Simulation summary

With r²SCAN, we obtain for orthorhombic Li3Ti3Ir3Sn2Si (#44) a computed band gap of 1.2 eV.
Calculations on monoclinic LaScTa2O8 (#5) with HSE06 yield a computed band gap of 5.3 eV.
With AM05, we obtain for hexagonal Sn5Si (#189) a computed band gap of 0.0 eV.
Calculations on orthorhombic TiTaSi4 (#22) with HSE12s yield a computed band gap of 0.0 eV.
Calculations on β-dimolybdenum nitride with HSE06 yield a computed band gap of 0.0 eV. Experiment gives Mo2N (phase not stated) a band gap of 0 eV (a metal, no gap).
With HSE06, we obtain for cubic TiIrCuAl (#216) a computed band gap of 0.0 eV.
With HSEsol, we obtain for B33 NiTi (Cmcm) (-1.5% biaxial strain in the (001) plane, other dimensions held) a computed band gap of 0.0 eV. Experimentally, unstrained NiTi (austenite, Pm-3m) has a band gap of 0 eV (metallic, no gap).
Calculations on cubic SrCaAuSb (#216) with evGW0@r2SCAN yield a computed band gap of 0.8 eV.